Simulation summary

Fe3Mn3MgP4 in P-6m2
functional: r2SCAN
number of electrons in occupied 3d states per Mn atom: 5.8
band center ε_3d − E_F of occupied Mn states: -2.85 eV
number of electrons in occupied 3d states per Fe atom: 7.1
band center ε_3d − E_F of occupied Fe states: -2.12 eV
number of electrons in occupied 3p states per P atom: 3.9
band center ε_3p − E_F of occupied P states: -5.12 eV